r²SCAN with spin–orbit coupling predicts that negative charge carriers (e⁻) in ordered Ga0.5Al0.5N (Pmc2_1) has a highest power factor over relaxation time (300 K) of 2.1 ×10¹⁰ W/(m K² s), a highest power factor over relaxation time (600 K) of 5.7 ×10¹⁰ W/(m K² s) and a highest power factor over relaxation time (900 K) of 10 ×10¹⁰ W/(m K² s).
r²SCAN with spin–orbit coupling predicts that hole transport in Ca2GaGeN (P2_1/m) (remark: The undoped crystal's own electrons and holes change the coefficient by 10 μV/K or more up to 10¹⁹ per cm³ at 300 K, up to 10¹⁹ at 600 K and up to 10²⁰ at 900 K, and the second set's often at heavier doping and lower temperature too. Those values hang on the gap, and on giving electrons and holes the same relaxation time. r2SCAN usually makes a gap too narrow. HSE06 gives these bands a gap of 0.42 eV) has a highest power factor over relaxation time (300 K) of 6.1 ×10¹⁰ W/(m K² s), a highest power factor over relaxation time (600 K) of 20 ×10¹⁰ W/(m K² s) and a highest power factor over relaxation time (900 K) of 35 ×10¹⁰ W/(m K² s).